When Ca2MgO3 [P-3m1] is calculated with r2SCAN+D4, the CBM effective mass is 0.68 m_0.